Relaxed structures from a DFT study of W on Si's site at the Si core of the basal 30° Shockley partial in SiC (P63mc)

They can include metastable forms and reference structures, such as a clean host or a free molecule. Learned potentials proposed many of the starting structures, and made any amorphous part.

The defect in the dipole's cell (C448Si447W, charge -1, net moment 2.9 μB), relaxed in r2SCAN:
896
Lattice="19.1785 -20.1684 -0.681 18.2296 20.1684 0.7312 0 0 12.3107" pbc="T T T"
Si 11.866 0.266 0.044
Si 20.798 -2.198 0.14
C 15.391 -0.33 0.085
C 17.271 -17.957 0.191
Si 20.835 -17.332 0.194
C 20.89 -5.355 0.245
Si 19.099 -4.729 0.231
C 19.037 -2.834 0.163
C 24.436 -2.806 0.182
Si 15.486 -2.219 0.193
Si 26.23 -2.156 0.241
C 15.554 -15.434 0.287
C 20.889 -15.441 0.25
Si 19.115 -14.811 0.261
C 19.143 -12.914 0.295
C 24.503 -12.926 0.319
Si 15.587 -12.29 0.327
Si 20.927 -12.292 0.296
C 15.592 -10.404 0.326
C 20.932 -10.398 0.305
Si 17.369 -9.773 0.304
Si 22.713 -9.765 0.327
C 17.36 -7.88 0.285
C 22.703 -7.864 0.321
Si 15.581 -7.262 0.299
Si 20.915 -7.246 0.286
C 15.559 -5.376 0.271
Si 13.779 -4.756 0.311
Si 24.474 -4.703 0.28
C 13.738 -2.863 0.275
Si 10.247 -2.317 0.335
C 13.808 -12.904 0.366
C 10.257 -10.391 0.426
C 26.288 -10.403 0.388
Si 12.037 -9.775 0.375
C 12.032 -7.893 0.356
Si 10.253 -7.286 0.416
Si 26.284 -7.221 0.404
C 10.248 -5.414 0.42
C 26.281 -5.319 0.38
Si 28.072 -9.771 0.456
C 28.069 -7.861 0.483
Si 8.478 -4.784 0.494
C 8.485 -2.906 0.533
C 31.686 -5.357 0.605
Si 29.912 -4.706 0.559
C 29.983 -2.811 0.642
Si 4.998 -2.22 0.648
Si 8.664 0.249 0.589
C 3.221 -2.845 0.664
Si 31.778 -2.193 0.709
C 5.074 -0.327 0.746
C 31.889 -0.298 0.843
Si 3.325 0.315 0.774
Si 35.425 0.323 0.838
Si 30.152 0.345 0.915
C 3.426 2.203 0.871
Si 7.048 2.788 0.935
C 8.847 2.116 0.987
C 30.205 2.242 1.025
Si 33.742 2.845 0.962
C 7.091 4.686 0.997
Si 5.303 5.337 0.966
Si 7.112 7.86 1.044
Si 28.483 2.968 1.136
Si 10.696 5.296 1.123
Si 32.02 5.372 1.069
C 10.691 7.212 1.127
C 28.491 4.825 1.159
Si 26.712 5.419 1.236
C 26.71 7.297 1.23
Si 12.473 7.851 1.208
Si 28.49 7.903 1.171
C 12.467 9.75 1.219
Si 24.927 10.399 1.226
C 24.929 12.28 1.221
C 24.997 2.247 1.306
C 12.497 4.684 1.258
C 23.182 4.752 1.318
Si 16.076 5.349 1.327
Si 21.404 5.372 1.34
C 16.053 7.245 1.284
C 21.384 7.264 1.308
Si 17.828 7.875 1.304
Si 23.155 7.896 1.282
C 17.819 9.764 1.292
C 23.15 9.776 1.264
Si 14.251 10.387 1.263
Si 19.598 10.399 1.291
C 14.259 12.287 1.284
C 19.606 12.291 1.299
Si 12.479 12.918 1.253
Si 17.83 12.915 1.309
Si 23.159 12.909 1.268
C 17.857 14.803 1.34
C 23.175 14.791 1.299
Si 16.086 15.438 1.342
Si 21.411 15.432 1.336
Si 25.075 0.345 1.421
C 14.338 2.19 1.42
C 19.701 2.217 1.425
Si 12.521 2.786 1.352
Si 17.914 2.838 1.424
Si 23.222 2.864 1.365
C 17.864 4.726 1.357
C 16.139 17.332 1.404
Si 17.927 17.965 1.418
C 23.34 -0.299 1.517
Si 19.8 0.322 1.532
C 18.006 19.859 1.495
C 18.053 -0.321 1.573
Si 14.448 0.299 1.598
C 19.932 -17.959 1.719
Si 18.168 -17.328 1.739
C 16.386 -2.846 1.733
C 21.725 -2.823 1.694
Si 18.14 -2.21 1.687
Si 23.499 -2.184 1.686
C 12.66 -0.352 1.692
C 18.217 -15.439 1.795
Si 16.449 -14.807 1.825
Si 21.793 -14.817 1.799
C 21.821 -12.916 1.833
Si 18.254 -12.292 1.838
C 18.26 -10.402 1.841
Si 20.038 -9.77 1.841
C 14.693 -7.881 1.847
C 20.028 -7.873 1.826
Si 18.245 -7.254 1.817
C 18.22 -5.366 1.781
C 23.579 -5.337 1.821
Si 16.437 -4.74 1.793
Si 21.778 -4.719 1.776
Si 12.824 -2.234 1.806
C 16.473 -12.913 1.858
Si 12.927 -12.277 1.914
Si 23.607 -12.296 1.855
C 12.928 -10.398 1.906
C 23.609 -10.398 1.872
Si 14.703 -9.773 1.867
Si 25.393 -9.764 1.919
C 25.385 -7.854 1.928
Si 12.912 -7.267 1.882
Si 23.596 -7.233 1.864
C 12.892 -5.38 1.866
Si 11.112 -4.758 1.942
Si 27.195 -4.66 1.921
C 11.064 -2.832 1.949
C 27.215 -2.728 1.855
Si 9.365 -9.775 1.973
C 9.362 -7.899 1.96
Si 7.589 -7.276 2.02
Si 28.968 -7.227 2.04
C 7.598 -5.401 2.043
C 28.981 -5.322 2.061
Si 5.838 -4.749 2.103
Si 7.664 -2.258 2.115
Si 32.591 -4.724 2.168
C 5.876 -2.856 2.161
C 32.65 -2.828 2.242
Si 2.35 -2.207 2.215
Si 29.064 -2.162 2.162
C 7.826 -0.367 2.193
Si 34.443 -2.2 2.273
C 2.421 -0.314 2.291
Si 0.669 0.321 2.315
Si 6.024 0.29 2.274
Si 27.634 0.546 2.341
C 34.527 -0.306 2.368
Si 32.769 0.332 2.406
C 6.126 2.176 2.442
Si 4.343 2.821 2.428
C 29.275 -0.293 2.457
C 32.848 2.22 2.497
C 4.396 4.714 2.488
Si 9.779 2.728 2.617
Si 31.096 2.862 2.565
C 9.791 4.646 2.626
C 31.127 4.751 2.614
Si 8 5.309 2.561
C 8.009 7.222 2.589
C 27.618 2.366 2.698
Si 29.373 5.417 2.691
C 29.378 7.295 2.702
Si 9.793 7.848 2.656
C 9.789 9.754 2.684
Si 11.571 10.39 2.749
Si 25.851 2.917 2.816
C 25.827 4.79 2.792
Si 13.394 5.328 2.799
Si 24.055 5.396 2.841
C 13.376 7.23 2.762
C 18.721 7.255 2.849
C 24.044 7.282 2.819
Si 15.154 7.865 2.812
Si 20.494 7.884 2.845
Si 25.819 7.903 2.774
C 15.146 9.757 2.808
C 20.487 9.77 2.828
C 25.816 9.777 2.757
Si 16.927 10.393 2.829
Si 22.263 10.402 2.808
C 11.573 12.298 2.776
C 16.935 12.289 2.843
C 22.269 12.29 2.809
Si 15.157 12.914 2.833
Si 20.497 12.915 2.838
C 11.606 2.136 2.893
C 22.353 2.23 2.923
Si 15.236 2.824 2.948
Si 20.574 2.848 2.948
C 15.19 4.713 2.866
C 20.526 4.737 2.891
Si 18.744 5.361 2.888
C 15.185 14.805 2.866
C 20.519 14.8 2.87
Si 18.752 15.436 2.888
C 18.799 17.329 2.946
C 26.049 -0.25 2.98
Si 22.442 0.335 3.038
C 17.034 2.207 2.972
C 15.399 -0.334 3.129
C 20.694 -0.311 3.088
Si 17.143 0.311 3.086
C 19.043 -2.834 3.238
Si 20.808 -2.199 3.211
C 17.272 -17.956 3.269
Si 20.836 -17.333 3.27
C 20.89 -15.442 3.328
Si 19.115 -14.812 3.339
C 15.559 -5.377 3.345
C 20.891 -5.354 3.321
Si 19.1 -4.729 3.308
C 13.737 -2.868 3.331
C 24.445 -2.788 3.261
Si 15.484 -2.222 3.257
Si 26.235 -2.117 3.293
Si 11.789 0.255 3.293
C 15.555 -15.433 3.364
C 13.809 -12.903 3.443
C 19.143 -12.914 3.373
C 24.502 -12.924 3.396
Si 15.588 -12.29 3.403
Si 20.927 -12.292 3.373
C 15.592 -10.404 3.401
C 20.932 -10.399 3.382
Si 17.369 -9.774 3.38
Si 22.713 -9.765 3.404
C 12.033 -7.893 3.433
C 17.36 -7.88 3.361
C 22.703 -7.864 3.398
Si 15.581 -7.262 3.376
Si 20.915 -7.246 3.363
C 26.281 -5.304 3.445
Si 13.779 -4.758 3.383
Si 24.477 -4.692 3.358
C 10.257 -10.389 3.504
C 26.289 -10.405 3.466
Si 12.037 -9.775 3.451
Si 28.071 -9.769 3.532
Si 10.252 -7.287 3.484
Si 26.284 -7.215 3.475
C 10.247 -5.417 3.49
C 28.067 -7.857 3.56
Si 8.475 -4.79 3.583
Si 29.899 -4.7 3.635
C 8.473 -2.917 3.644
Si 10.226 -2.316 3.596
C 31.677 -5.352 3.681
C 3.222 -2.845 3.736
C 29.944 -2.804 3.708
Si 5 -2.219 3.718
Si 31.758 -2.186 3.783
C 5.083 -0.326 3.789
Si 3.329 0.315 3.832
Si 8.591 0.264 3.838
C 31.864 -0.293 3.936
Si 35.427 0.324 3.917
C 3.429 2.203 3.946
Si 30.107 0.354 4.006
Si 7.034 2.803 4.021
Si 33.743 2.846 4.039
Si 5.299 5.341 4.044
C 8.812 2.139 4.083
C 30.205 2.241 4.107
C 7.083 4.696 4.076
Si 32.021 5.373 4.147
Si 7.112 7.859 4.123
C 10.216 -0.506 4.157
Si 28.476 2.929 4.221
C 28.486 4.804 4.239
Si 10.698 5.297 4.197
C 10.692 7.212 4.204
Si 28.489 7.906 4.248
C 12.502 4.688 4.329
Si 26.714 5.416 4.313
C 26.71 7.296 4.306
Si 12.473 7.852 4.286
C 12.466 9.752 4.297
C 23.15 9.777 4.341
Si 14.25 10.389 4.341
Si 24.927 10.4 4.303
C 24.93 12.281 4.298
Si 12.475 12.922 4.33
Si 23.16 12.909 4.344
C 24.994 2.266 4.379
Si 12.534 2.796 4.423
Si 23.22 2.868 4.439
C 17.862 4.725 4.434
C 23.18 4.756 4.395
Si 16.074 5.348 4.405
Si 21.403 5.374 4.417
C 16.052 7.244 4.362
C 21.384 7.266 4.385
Si 17.828 7.875 4.382
Si 23.154 7.897 4.359
C 17.819 9.764 4.37
Si 19.598 10.399 4.369
C 14.256 12.289 4.362
C 19.606 12.291 4.377
Si 17.83 12.915 4.387
C 17.858 14.803 4.419
C 23.175 14.792 4.372
Si 16.088 15.438 4.42
Si 21.412 15.432 4.411
Si 25.106 0.376 4.482
C 14.355 2.191 4.492
C 19.699 2.216 4.502
Si 17.911 2.836 4.502
C 16.143 17.332 4.482
Si 17.929 17.965 4.496
C 23.356 -0.287 4.579
Si 19.789 0.321 4.608
C 18.007 19.859 4.574
C 12.845 -0.367 4.749
C 18.034 -0.32 4.651
Si 14.533 0.298 4.66
C 19.935 -17.96 4.797
Si 18.169 -17.329 4.817
C 16.375 -2.843 4.808
C 21.725 -2.82 4.767
Si 18.133 -2.209 4.76
Si 23.497 -2.172 4.756
C 18.217 -15.439 4.873
Si 16.449 -14.807 4.904
Si 21.79 -14.813 4.878
C 16.473 -12.912 4.936
C 21.819 -12.914 4.911
Si 18.254 -12.292 4.916
Si 23.607 -12.296 4.933
C 18.259 -10.402 4.919
C 23.61 -10.397 4.95
Si 14.708 -9.778 4.945
Si 20.037 -9.77 4.918
C 14.704 -7.894 4.924
C 20.026 -7.873 4.903
Si 18.243 -7.254 4.894
Si 23.595 -7.232 4.939
C 12.925 -5.419 4.944
C 18.217 -5.365 4.857
C 23.578 -5.335 4.895
Si 16.432 -4.738 4.87
Si 21.779 -4.717 4.851
C 27.196 -2.729 4.894
Si 12.87 -2.261 4.88
Si 12.927 -12.275 4.991
C 12.929 -10.396 4.984
Si 25.393 -9.761 4.995
C 9.365 -7.891 5.039
C 25.386 -7.85 5.002
Si 12.929 -7.287 4.96
Si 11.152 -4.838 5.016
Si 27.188 -4.656 4.989
C 11.164 -3.009 5.018
Si 9.367 -9.771 5.052
Si 7.588 -7.278 5.099
Si 28.966 -7.224 5.117
C 7.59 -5.406 5.124
C 28.974 -5.32 5.138
Si 5.829 -4.755 5.182
Si 32.589 -4.723 5.242
C 5.843 -2.87 5.241
Si 7.601 -2.25 5.197
Si 29.027 -2.147 5.233
C 32.649 -2.829 5.308
Si 2.357 -2.207 5.293
Si 34.443 -2.2 5.345
C 7.614 -0.358 5.293
C 2.44 -0.313 5.368
C 34.531 -0.306 5.441
Si 0.677 0.32 5.392
Si 5.927 0.305 5.365
C 29.165 -0.262 5.516
Si 32.779 0.334 5.472
C 6.102 2.189 5.522
Si 4.333 2.832 5.508
C 32.85 2.222 5.573
Si 31.1 2.865 5.638
C 4.389 4.722 5.567
Si 8.002 5.31 5.638
Si 9.797 2.741 5.685
C 9.797 4.654 5.703
C 31.128 4.753 5.69
C 8.01 7.223 5.667
Si 9.793 7.848 5.734
C 27.589 2.379 5.77
Si 29.374 5.422 5.759
C 13.375 7.228 5.841
C 29.379 7.298 5.775
C 9.788 9.755 5.761
C 25.817 9.779 5.834
Si 11.57 10.392 5.826
C 10.242 -0.515 5.897
Si 25.835 2.937 5.888
C 15.188 4.713 5.947
C 25.821 4.804 5.87
Si 13.392 5.325 5.88
Si 24.05 5.403 5.918
C 18.721 7.255 5.927
C 24.042 7.286 5.896
Si 15.154 7.864 5.889
Si 20.494 7.885 5.922
Si 25.819 7.904 5.851
C 15.145 9.757 5.885
C 20.487 9.771 5.906
Si 16.927 10.393 5.907
Si 22.264 10.403 5.885
C 11.571 12.3 5.854
C 16.934 12.289 5.92
C 22.27 12.291 5.887
Si 15.156 12.914 5.91
Si 20.498 12.916 5.916
C 15.184 14.805 5.942
C 20.521 14.802 5.947
C 25.942 -0.271 6.028
C 11.637 2.154 5.953
C 22.352 2.234 5.999
Si 15.233 2.823 6.028
Si 20.573 2.849 6.024
C 20.525 4.737 5.967
Si 18.744 5.361 5.965
Si 18.754 15.437 5.966
C 18.803 17.33 6.024
Si 22.444 0.34 6.103
Si 27.592 0.559 6.127
C 17.032 2.207 6.054
C 15.391 -0.33 6.24
C 20.695 -0.31 6.158
Si 11.866 0.266 6.2
Si 17.14 0.312 6.184
C 17.271 -17.956 6.347
Si 20.835 -17.332 6.35
C 19.036 -2.834 6.308
C 24.422 -2.797 6.337
Si 15.486 -2.219 6.347
Si 20.798 -2.199 6.279
Si 26.197 -2.121 6.33
C 15.554 -15.434 6.442
C 20.889 -15.441 6.406
Si 19.115 -14.811 6.417
C 17.36 -7.88 6.44
Si 20.915 -7.246 6.439
C 15.559 -5.376 6.426
C 20.889 -5.355 6.395
Si 19.098 -4.729 6.382
Si 24.468 -4.696 6.435
C 13.738 -2.863 6.43
C 13.807 -12.904 6.521
C 19.143 -12.914 6.451
C 24.504 -12.926 6.474
Si 15.587 -12.29 6.483
Si 20.927 -12.292 6.451
C 15.592 -10.404 6.481
C 20.931 -10.399 6.46
C 26.288 -10.401 6.544
Si 12.037 -9.775 6.531
Si 17.369 -9.773 6.459
Si 22.713 -9.765 6.48
C 12.032 -7.893 6.511
C 22.702 -7.865 6.472
Si 15.581 -7.262 6.454
C 26.275 -5.302 6.516
Si 13.779 -4.756 6.466
Si 10.247 -2.317 6.49
C 10.257 -10.391 6.581
Si 28.071 -9.767 6.61
C 28.067 -7.855 6.638
Si 10.253 -7.286 6.572
Si 26.283 -7.213 6.551
C 10.248 -5.414 6.575
Si 8.478 -4.784 6.649
Si 29.902 -4.697 6.706
C 8.485 -2.906 6.689
Si 8.664 0.249 6.745
C 31.678 -5.352 6.757
C 3.221 -2.845 6.82
C 29.962 -2.801 6.762
Si 4.998 -2.22 6.804
Si 31.769 -2.189 6.849
C 5.074 -0.327 6.901
Si 3.325 0.315 6.93
C 31.884 -0.296 6.994
Si 35.424 0.324 6.993
C 3.426 2.203 7.027
Si 30.147 0.35 7.065
C 8.847 2.116 7.142
Si 7.048 2.788 7.091
Si 33.741 2.845 7.117
Si 5.303 5.337 7.121
C 30.203 2.246 7.177
C 7.091 4.686 7.152
Si 32.02 5.373 7.225
Si 7.112 7.861 7.2
Si 28.483 2.979 7.288
C 28.491 4.833 7.313
Si 10.696 5.296 7.278
C 10.691 7.212 7.283
Si 28.49 7.904 7.326
C 12.497 4.684 7.413
Si 26.711 5.421 7.391
C 16.053 7.245 7.439
C 26.709 7.299 7.385
Si 12.473 7.852 7.363
Si 23.154 7.897 7.438
C 12.466 9.753 7.374
C 17.819 9.765 7.448
C 23.15 9.777 7.42
Si 14.25 10.389 7.418
Si 19.598 10.399 7.447
Si 24.927 10.399 7.381
C 14.256 12.289 7.439
C 24.929 12.28 7.377
Si 12.475 12.923 7.407
Si 23.159 12.909 7.424
C 24.987 2.274 7.452
Si 12.521 2.786 7.507
Si 23.216 2.874 7.518
C 17.864 4.726 7.512
C 23.177 4.759 7.473
Si 16.076 5.349 7.482
Si 21.401 5.375 7.495
C 21.383 7.267 7.463
Si 17.828 7.876 7.459
C 19.605 12.292 7.454
Si 17.83 12.915 7.464
C 17.856 14.803 7.495
C 23.175 14.791 7.455
Si 16.086 15.438 7.496
Si 21.411 15.432 7.491
Si 25.053 0.381 7.56
C 14.338 2.19 7.575
C 19.702 2.217 7.579
Si 17.915 2.837 7.579
C 16.138 17.333 7.558
Si 17.927 17.966 7.573
C 18.005 19.859 7.65
C 18.053 -0.321 7.727
C 23.326 -0.29 7.666
Si 19.8 0.321 7.685
C 21.695 -2.822 7.835
Si 18.142 -2.21 7.839
Si 23.458 -2.176 7.825
C 12.66 -0.352 7.848
Si 14.448 0.299 7.754
C 19.932 -17.959 7.874
Si 18.168 -17.328 7.894
C 18.221 -5.365 7.935
Si 16.437 -4.74 7.947
Si 21.771 -4.718 7.926
C 16.387 -2.846 7.886
C 27.263 -2.736 7.889
C 18.217 -15.439 7.95
Si 16.449 -14.807 7.981
Si 21.793 -14.816 7.954
C 16.473 -12.913 8.013
C 21.821 -12.915 7.988
Si 18.254 -12.292 7.994
Si 23.608 -12.294 8.01
C 18.26 -10.402 7.997
C 23.611 -10.394 8.027
Si 14.703 -9.773 8.023
Si 20.038 -9.769 7.996
C 14.693 -7.881 8.002
C 20.028 -7.872 7.981
Si 12.912 -7.267 8.038
Si 18.245 -7.254 7.972
Si 23.592 -7.235 8.015
C 12.892 -5.38 8.021
C 23.57 -5.345 7.967
Si 27.202 -4.658 8.047
Si 12.825 -2.234 7.961
Si 12.926 -12.277 8.07
C 12.928 -10.398 8.062
Si 9.365 -9.775 8.129
Si 25.394 -9.758 8.074
C 9.362 -7.899 8.116
C 25.387 -7.842 8.082
Si 11.112 -4.758 8.098
C 11.065 -2.832 8.104
Si 7.589 -7.276 8.176
Si 28.969 -7.224 8.195
C 7.598 -5.401 8.199
C 28.983 -5.319 8.215
Si 5.838 -4.749 8.259
Si 32.588 -4.723 8.32
C 5.876 -2.857 8.317
Si 7.664 -2.258 8.27
Si 29.093 -2.148 8.308
C 7.826 -0.367 8.348
C 32.642 -2.826 8.388
Si 2.349 -2.207 8.37
Si 34.439 -2.2 8.425
C 2.421 -0.314 8.447
Si 6.024 0.29 8.43
C 34.525 -0.306 8.522
Si 0.669 0.322 8.47
Si 27.638 0.57 8.477
C 29.275 -0.284 8.612
Si 32.767 0.332 8.559
C 6.125 2.176 8.597
Si 4.343 2.821 8.583
C 4.396 4.714 8.644
C 32.846 2.22 8.651
Si 31.095 2.861 8.72
Si 8 5.31 8.716
C 8.009 7.223 8.744
C 27.623 2.383 8.849
Si 9.779 2.728 8.772
C 9.791 4.647 8.781
C 31.126 4.751 8.769
Si 29.372 5.418 8.847
Si 9.793 7.85 8.812
C 9.788 9.757 8.839
C 25.825 4.793 8.948
C 13.376 7.23 8.917
C 29.378 7.296 8.858
Si 25.819 7.903 8.93
C 25.816 9.777 8.912
Si 11.571 10.391 8.904
C 11.572 12.299 8.931
C 11.606 2.136 9.049
Si 25.849 2.918 8.971
C 15.19 4.713 9.022
C 20.525 4.737 9.046
Si 13.394 5.328 8.954
Si 18.744 5.361 9.044
Si 24.054 5.398 8.996
C 18.721 7.255 9.005
C 24.043 7.283 8.974
Si 15.155 7.865 8.966
Si 20.493 7.885 9
C 15.146 9.758 8.963
C 20.487 9.77 8.984
Si 16.927 10.394 8.984
Si 22.263 10.403 8.963
C 16.935 12.29 8.998
C 22.269 12.29 8.965
Si 15.156 12.915 8.987
Si 20.497 12.915 8.994
C 15.183 14.806 9.02
C 20.519 14.801 9.025
Si 18.752 15.436 9.043
C 26.027 -0.166 9.089
C 17.035 2.206 9.128
C 22.353 2.234 9.079
Si 15.237 2.824 9.103
Si 20.573 2.849 9.104
C 18.798 17.329 9.101
C 20.691 -0.31 9.244
Si 17.145 0.311 9.242
Si 22.437 0.339 9.193
C 15.4 -0.334 9.285
C 17.271 -17.956 9.424
Si 20.836 -17.333 9.425
C 19.038 -2.834 9.393
C 24.297 -2.821 9.404
Si 15.487 -2.222 9.412
Si 20.8 -2.199 9.366
Si 11.789 0.255 9.448
C 15.554 -15.434 9.519
C 20.89 -15.441 9.483
Si 19.115 -14.811 9.494
C 19.143 -12.914 9.528
Si 20.927 -12.291 9.528
C 20.932 -10.398 9.538
Si 17.369 -9.773 9.536
C 17.361 -7.879 9.516
Si 15.581 -7.262 9.531
Si 20.915 -7.245 9.518
C 15.56 -5.376 9.501
C 20.891 -5.352 9.477
Si 13.78 -4.758 9.539
Si 19.099 -4.729 9.463
Si 24.442 -4.698 9.509
C 13.739 -2.867 9.487
W 26.256 -2.173 9.531
C 13.808 -12.904 9.598
C 24.502 -12.922 9.552
Si 15.588 -12.29 9.559
C 15.593 -10.404 9.556
C 26.289 -10.402 9.621
Si 12.037 -9.776 9.607
Si 22.713 -9.764 9.559
C 12.033 -7.893 9.588
C 22.703 -7.863 9.553
Si 10.252 -7.287 9.64
Si 26.285 -7.2 9.632
C 10.247 -5.417 9.646
C 26.283 -5.26 9.603
C 10.257 -10.39 9.66
Si 28.07 -9.767 9.687
C 28.067 -7.851 9.715
Si 8.475 -4.79 9.738
C 31.68 -5.354 9.836
Si 29.902 -4.704 9.792
C 8.473 -2.917 9.799
Si 10.227 -2.316 9.751
C 3.221 -2.845 9.891
C 29.954 -2.806 9.865
Si 4.999 -2.219 9.873
Si 31.764 -2.188 9.938
C 5.082 -0.326 9.944
Si 3.329 0.315 9.987
Si 8.591 0.264 9.993
C 31.866 -0.295 10.091
Si 35.426 0.324 10.071
C 3.428 2.203 10.101
Si 30.108 0.353 10.165
C 8.812 2.139 10.238
Si 7.034 2.804 10.176
Si 33.742 2.846 10.194
C 7.083 4.697 10.231
Si 5.299 5.342 10.199
C 10.216 -0.506 10.312
C 30.206 2.24 10.264
Si 32.021 5.372 10.302
Si 7.112 7.86 10.278
Si 28.477 2.929 10.378
C 28.486 4.804 10.397
Si 10.698 5.297 10.352
C 10.692 7.212 10.358
Si 12.474 7.851 10.44
Si 28.489 7.905 10.405
C 24.993 2.268 10.542
C 12.502 4.688 10.484
Si 26.713 5.413 10.47
C 16.052 7.244 10.517
C 21.384 7.266 10.541
C 26.71 7.294 10.463
Si 17.828 7.875 10.537
Si 23.154 7.897 10.515
C 12.467 9.751 10.45
C 17.819 9.764 10.525
C 23.15 9.776 10.497
Si 14.251 10.388 10.496
Si 19.598 10.399 10.525
Si 24.927 10.4 10.458
C 14.257 12.288 10.516
C 19.605 12.291 10.532
C 24.93 12.281 10.453
Si 12.477 12.92 10.485
Si 17.83 12.915 10.542
Si 23.159 12.909 10.499
C 23.175 14.792 10.527
Si 25.1 0.37 10.633
C 14.355 2.191 10.647
Si 12.534 2.796 10.578
Si 23.221 2.869 10.598
C 17.863 4.725 10.59
C 23.18 4.756 10.551
Si 16.074 5.348 10.56
Si 21.403 5.374 10.572
C 17.856 14.803 10.573
Si 16.086 15.438 10.574
Si 21.411 15.432 10.566
C 16.139 17.332 10.635
C 23.349 -0.285 10.737
C 19.7 2.216 10.659
Si 17.912 2.835 10.658
Si 17.927 17.965 10.651
C 18.006 19.859 10.729
C 18.036 -0.32 10.809
Si 14.533 0.298 10.816
Si 19.791 0.321 10.767
C 21.699 -2.82 10.938
Si 18.135 -2.209 10.92
Si 23.463 -2.171 10.925
C 12.845 -0.367 10.904
C 19.935 -17.96 10.952
Si 18.169 -17.33 10.972
C 18.217 -15.439 11.028
Si 21.79 -14.812 11.033
C 18.218 -5.364 11.014
Si 16.432 -4.738 11.026
Si 21.773 -4.716 11.012
C 16.376 -2.843 10.966
Si 12.87 -2.261 11.035
Si 16.449 -14.807 11.059
C 16.473 -12.912 11.091
C 21.82 -12.913 11.066
Si 12.927 -12.276 11.147
Si 18.254 -12.292 11.071
Si 23.607 -12.294 11.089
C 12.929 -10.397 11.139
C 18.259 -10.401 11.075
C 23.611 -10.395 11.106
Si 14.708 -9.778 11.101
Si 20.038 -9.769 11.073
Si 25.394 -9.759 11.15
C 14.704 -7.894 11.08
C 20.027 -7.872 11.059
Si 12.929 -7.287 11.116
Si 18.244 -7.253 11.05
Si 23.593 -7.234 11.097
C 12.926 -5.419 11.099
C 23.572 -5.342 11.056
Si 9.366 -9.771 11.207
C 9.365 -7.891 11.194
C 25.388 -7.843 11.158
Si 11.152 -4.838 11.172
Si 27.223 -4.687 11.189
C 11.165 -3.009 11.174
C 27.322 -2.809 11.222
Si 7.588 -7.278 11.255
Si 28.977 -7.237 11.275
C 7.59 -5.406 11.279
C 28.998 -5.345 11.299
Si 5.829 -4.755 11.337
Si 32.591 -4.725 11.398
C 5.843 -2.87 11.396
Si 2.356 -2.207 11.448
Si 7.601 -2.25 11.352
Si 29.081 -2.163 11.432
C 7.614 -0.358 11.448
C 32.649 -2.831 11.468
Si 34.442 -2.2 11.502
C 2.439 -0.313 11.523
Si 0.677 0.32 11.547
Si 5.927 0.305 11.521
C 34.532 -0.307 11.597
Si 32.78 0.332 11.629
C 29.178 -0.27 11.68
C 6.101 2.189 11.678
C 32.85 2.22 11.729
Si 4.333 2.832 11.663
C 4.389 4.722 11.722
Si 9.797 2.741 11.84
Si 31.099 2.863 11.795
C 31.128 4.752 11.846
Si 8.002 5.31 11.792
C 8.01 7.223 11.822
C 27.592 2.365 11.926
C 9.797 4.654 11.858
Si 29.374 5.419 11.916
C 29.379 7.296 11.932
Si 9.793 7.848 11.889
C 9.789 9.755 11.915
Si 25.839 2.927 12.048
C 25.823 4.797 12.029
Si 13.392 5.325 12.035
C 13.375 7.228 11.996
Si 15.154 7.864 12.045
Si 25.819 7.903 12.007
C 15.145 9.757 12.041
C 25.817 9.779 11.989
Si 11.574 10.387 11.981
Si 22.264 10.403 12.041
C 11.578 12.291 12.009
C 22.27 12.291 12.042
C 10.242 -0.515 12.052
C 11.637 2.154 12.108
C 15.188 4.712 12.102
C 20.526 4.736 12.123
Si 18.745 5.361 12.121
Si 24.052 5.399 12.074
C 18.721 7.255 12.082
C 24.043 7.284 12.052
Si 20.494 7.884 12.078
C 20.487 9.77 12.062
Si 16.927 10.393 12.062
C 16.935 12.289 12.076
Si 15.157 12.913 12.065
Si 20.498 12.916 12.071
C 15.185 14.804 12.098
C 20.52 14.802 12.102
Si 18.753 15.437 12.121
C 25.956 -0.305 12.177
C 17.032 2.207 12.21
C 22.355 2.232 12.158
Si 15.233 2.823 12.184
Si 20.575 2.848 12.181
C 18.801 17.33 12.179
C 20.699 -0.309 12.32
Si 17.14 0.312 12.34
Si 22.449 0.338 12.264
Si 27.596 0.543 12.287
